First-principles data

Crystal & Symmetry & Functional & Result \\
\hline
monoclinic Fe2TaTe3 & P2_1/m, monoclinic & r2SCAN+rVV10 & one-dimensional rms displacement of Fe atoms at 298 K 0.095 angstrom; one-dimensional rms displacement of Ta atoms at 298 K 0.092 angstrom; one-dimensional rms displacement of Te atoms at 298 K 0.096 angstrom \\
monoclinic Ba2SrBiO6 & P2_1/c, monoclinic & r²SCAN & one-dimensional rms displacement of Ba atoms at 298 K 0.106 angstrom; one-dimensional rms displacement of Sr atoms at 298 K 0.085 angstrom; one-dimensional rms displacement of Bi atoms at 298 K 0.076 angstrom; one-dimensional rms displacement of O atoms at 298 K 0.125 angstrom \\
half-Heusler TmNiSb & - & r²SCAN & one-dimensional rms displacement of Tm atoms at 298 K 0.069 angstrom; one-dimensional rms displacement of Ni atoms at 298 K 0.078 angstrom; one-dimensional rms displacement of Sb atoms at 298 K 0.067 angstrom \\
rhombohedral Zn2InSbO6 & R3, rhombohedral & r²SCAN & one-dimensional rms displacement of Zn atoms at 298 K 0.084 angstrom; one-dimensional rms displacement of In atoms at 298 K 0.064 angstrom; one-dimensional rms displacement of Sb atoms at 298 K 0.056 angstrom; one-dimensional rms displacement of O atoms at 298 K 0.079 angstrom \\
monoclinic Cs2NaVF6 & C2/m, monoclinic & r2SCAN+U & one-dimensional rms displacement of Cs atoms at 298 K 0.128 angstrom; one-dimensional rms displacement of Na atoms at 298 K 0.115 angstrom; one-dimensional rms displacement of V atoms at 298 K 0.095 angstrom; one-dimensional rms displacement of F atoms at 298 K 0.133 angstrom \\
trigonal BaNiIrO6 & P312, trigonal & r2SCAN+U & one-dimensional rms displacement of Ba atoms at 298 K 0.097 angstrom; one-dimensional rms displacement of Ni atoms at 298 K 0.073 angstrom; one-dimensional rms displacement of Ir atoms at 298 K 0.071 angstrom; one-dimensional rms displacement of O atoms at 298 K 0.097 angstrom \\
Ba2Si3O8 & P21 & r²SCAN & one-dimensional rms displacement of Ba atoms at 298 K 0.094 angstrom; one-dimensional rms displacement of Si atoms at 298 K 0.080 angstrom; one-dimensional rms displacement of O atoms at 298 K 0.109 angstrom \\
monoclinic Ba6O5F & C2/m, monoclinic & r²SCAN & one-dimensional rms displacement of Ba atoms at 298 K 0.093 angstrom; one-dimensional rms displacement of O atoms at 298 K 0.112 angstrom; one-dimensional rms displacement of F atoms at 298 K 0.121 angstrom \\
monoclinic Ba5LaO6 & C2/m, monoclinic & r²SCAN & one-dimensional rms displacement of Ba atoms at 298 K 0.091 angstrom; one-dimensional rms displacement of La atoms at 298 K 0.078 angstrom; one-dimensional rms displacement of O atoms at 298 K 0.106 angstrom \\
ilmenite NaBiO3 & - & r²SCAN & one-dimensional rms displacement of Na atoms at 298 K 0.117 angstrom; one-dimensional rms displacement of Bi atoms at 298 K 0.081 angstrom; one-dimensional rms displacement of O atoms at 298 K 0.100 angstrom \\
orthorhombic HfO2 & Pbca, orthorhombic & r²SCAN & one-dimensional rms displacement of Hf atoms at 298 K 0.052 angstrom; one-dimensional rms displacement of O atoms at 298 K 0.070 angstrom \\
orthorhombic TbCoO3 & - & r2SCAN+U & one-dimensional rms displacement of Tb atoms at 298 K 0.060 angstrom; one-dimensional rms displacement of Co atoms at 298 K 0.050 angstrom; one-dimensional rms displacement of O atoms at 298 K 0.068 angstrom \\
trigonal InGaWO6 & P-31c, trigonal & r²SCAN & one-dimensional rms displacement of In atoms at 298 K 0.068 angstrom; one-dimensional rms displacement of Ga atoms at 298 K 0.073 angstrom; one-dimensional rms displacement of W atoms at 298 K 0.062 angstrom; one-dimensional rms displacement of O atoms at 298 K 0.075 angstrom \\
ruarsite (RuAsS) & - & r²SCAN & one-dimensional rms displacement of Ru atoms at 298 K 0.049 angstrom; one-dimensional rms displacement of As atoms at 298 K 0.058 angstrom; one-dimensional rms displacement of S atoms at 298 K 0.058 angstrom \\
monoclinic Pb3(IO3)2Cl4 & C2/c, monoclinic & r²SCAN & one-dimensional rms displacement of Pb atoms at 298 K 0.147 angstrom; one-dimensional rms displacement of I atoms at 298 K 0.110 angstrom; one-dimensional rms displacement of Cl atoms at 298 K 0.147 angstrom; one-dimensional rms displacement of O atoms at 298 K 0.140 angstrom \\
Ca3(BO3)P & P63/mmc & r²SCAN & one-dimensional rms displacement of Ca atoms at 298 K 0.089 angstrom; one-dimensional rms displacement of B atoms at 298 K 0.075 angstrom; one-dimensional rms displacement of P atoms at 298 K 0.095 angstrom; one-dimensional rms displacement of O atoms at 298 K 0.092 angstrom \\
orthorhombic PrZn2 & Imma, orthorhombic & r²SCAN & one-dimensional rms displacement of Pr atoms at 298 K 0.104 angstrom; one-dimensional rms displacement of Zn atoms at 298 K 0.108 angstrom \\
K2PdAs2 & Cmcm & r2SCAN+rVV10 & one-dimensional rms displacement of K atoms at 298 K 0.161 angstrom; one-dimensional rms displacement of Pd atoms at 298 K 0.129 angstrom; one-dimensional rms displacement of As atoms at 298 K 0.134 angstrom \\
monoclinic SrMnSi2O6 & C2/c, monoclinic & r2SCAN+U & one-dimensional rms displacement of Sr atoms at 298 K 0.089 angstrom; one-dimensional rms displacement of Mn atoms at 298 K 0.078 angstrom; one-dimensional rms displacement of Si atoms at 298 K 0.065 angstrom; one-dimensional rms displacement of O atoms at 298 K 0.085 angstrom \\
MoSi2-type FeAl2 & - & r²SCAN & one-dimensional rms displacement of Fe atoms at 298 K 0.059 angstrom; one-dimensional rms displacement of Al atoms at 298 K 0.068 angstrom \\
orthorhombic Na2CuScF7 & Pnma, orthorhombic & r²SCAN & one-dimensional rms displacement of Na atoms at 298 K 0.130 angstrom; one-dimensional rms displacement of Cu atoms at 298 K 0.088 angstrom; one-dimensional rms displacement of Sc atoms at 298 K 0.085 angstrom; one-dimensional rms displacement of F atoms at 298 K 0.121 angstrom \\
tetragonal Ag2InAlTe4 & I-4, tetragonal & r2SCAN+rVV10 & one-dimensional rms displacement of Ag atoms at 298 K 0.178 angstrom; one-dimensional rms displacement of In atoms at 298 K 0.132 angstrom; one-dimensional rms displacement of Al atoms at 298 K 0.123 angstrom; one-dimensional rms displacement of Te atoms at 298 K 0.130 angstrom \\
orthorhombic BaZn2(BO3)2 & P2_12_12_1, orthorhombic & r²SCAN & one-dimensional rms displacement of Ba atoms at 298 K 0.109 angstrom; one-dimensional rms displacement of Zn atoms at 298 K 0.100 angstrom; one-dimensional rms displacement of B atoms at 298 K 0.095 angstrom; one-dimensional rms displacement of O atoms at 298 K 0.120 angstrom \\
tetragonal Ga4GeSb2Te & I-42m, tetragonal & r2SCAN+rVV10 & one-dimensional rms displacement of Ga atoms at 298 K 0.108 angstrom; one-dimensional rms displacement of Ge atoms at 298 K 0.101 angstrom; one-dimensional rms displacement of Sb atoms at 298 K 0.098 angstrom; one-dimensional rms displacement of Te atoms at 298 K 0.097 angstrom \\